With r2SCAN+rVV10, we obtain for Nb3S2 [Pnma, orthorhombic] a B0 of 177 GPa. Calculations on SrLaMgTaO6 [Pc] with r2SCAN yield a B0 of 149 GPa.